Computed values

Pd8MnGe2 in Cm, #8 was studied in r²SCAN, where its resistivity times mean free path along worst axis equals 23.0 ×10⁻¹⁶ Ω m².